Q: What does r2SCAN with spin–orbit coupling give for conduction electrons in As<sub>2</sub>SeS<sub>2</sub> in P2<sub>1</sub>/c, No. 14?
A: The maximum PF/τ at room temperature is 4.3 ×10¹⁰ W/(m K² s), the maximum PF/τ at 600 K is 11 ×10¹⁰ W/(m K² s) and the maximum PF/τ at 900 K is 17 ×10¹⁰ W/(m K² s).

Task: estimate the r2SCAN+rVV10 result for Sc2SbTe in P63/mmc.
Answer: √⟨u²⟩ per Cartesian component for Sc at 298 K 0.095 Å, √⟨u²⟩ per Cartesian component for Sb at 298 K 0.085 Å and √⟨u²⟩ per Cartesian component for Te at 298 K 0.084 Å